Simulation summary

r2SCAN meta-GGA gives Hf5Fe4Ga [P4/mmm] a magnetic moment of 0.18 μB per atom. SevenNet-l3i5 (machine-learned potential) gives NiMoNb2Ti2 [P4mm] an arithmetic mean of the Voigt and Reuss shear moduli of 23.90 GPa, an isotropic Young's modulus in the Voigt–Reuss–Hill (VRH) scheme of 68.24 GPa, a C11 of 203.2 GPa, a C12 of 144.1 GPa, a C13 of 146.0 GPa and a C33 of 161.3 GPa. rVV10 predicts that Mo2HfSe4Te2 [Cm] has a mean density of states in a window of roughly ±0.2 eV centred on EF of 0.492 states/eV per atom. DFT-LDA gives C10H6Tl2F4N4 [C2/m] (at 1 GPa) a computed energy band gap of 1.61 eV. SOGGA gives Ru2Mo3V4 [P-3m1] (at 2 GPa) a V/N of 13.6 Å^3/atom. DFT-LDA predicts that NbAgO3 [R-3] has a computed energy band gap of 2.13 eV. Experiment gives NbAgO3 (phase not stated) a band gap of 2.8 eV (approximate). r²SCAN+D3(BJ)+SOC gives a 2D sheet of USbAsO6 (biaxial strain ε∥ = +1%) (remark: doubtful) an electron affinity of 4.46 eV. DFT (PBEsol) gives TaNbMn2Ni4 [P4/mmm] (-0.5% uniaxial strain along [001]) a mean density of states in a window of roughly ±0.2 eV centred on EF of 0.707 states/eV per atom, a spin polarisation in the vicinity of the Fermi level of -30.67 %, a largest on-site spin moment of 2.102 Bohr magnetons, an E_strained − E_unstrained of 0.311 meV per atom and a uniaxial tensile stress (negative in compression) of -1.225 GPa.